Simulation summary

| Compound | Symmetry | System | Functional | Remark | Result | experiment |
|---|---|---|---|---|---|---|
| Re4Co3B4 | P4/mbm | - | PBE | - | a 5.295 Å; c-axis lattice parameter 7.969 Å | - |
| ZrSiC2 | R3m | - | vdW-DF | doubtful: it includes the strain energy of another functional's geometry | ΔH_f -0.09 eV per atom | - |
| Al4PAsSb2 | I-4 | - | MACE-MPA-0 (machine-learned potential) | - | lowest zone-center optical phonon frequency (negative if imaginary) 82.51 cm-1 | - |
| Pd3As2Se2 | C2/m | - | PBEsol | - | a 11.10 Å; b 7.993 Å; c-axis lattice parameter 7.885 Å; ρ_calc 8.153 g cm⁻³; average nearest-neighbor distance ⟨d_NN⟩ 2.488 Å; cell angle beta (conventional cell) 133.1 deg | - |
| EuNi2Cd9 | P6/mmm | - | PBE+U | - | average volume per atom 22.3 Å3/atom | - |
| CuAlF4 | Cmmm | under an applied pressure of 2 GPa | PBE+D3(BJ) | - | lowest zone-center optical phonon frequency (negative if imaginary) -51.67 cm-1 | - |
| NbMoNi4Al2 | P4/mmm | - | PBE | - | computed E_g 0.00 eV | - |
| gray antimony (Sb) | - | -0.75% uniaxial strain parallel to [0001] | PBE+SOC | - | computed E_g 0.00 eV | unstrained Sb (amorphous): band gap = 0.1 eV |